Calculated properties

We ran r2SCAN+rVV10 on an adsorbed Al monomer on compressively strained Ru(0001) (1.5%, biaxial) and found that its minimum adatom–Ru distance in the ground-state adsorption geometry is 2.46 angstrom, its height h at the preferred adsorption site, above the top atom of the clean surface is 1.87 angstrom, its Bader charge in the most favourable adsorption site is 1.18 e and its magnitude of the adatom's Hirshfeld magnetic moment (spin only) at the lowest-energy site is 0.00 μ_B.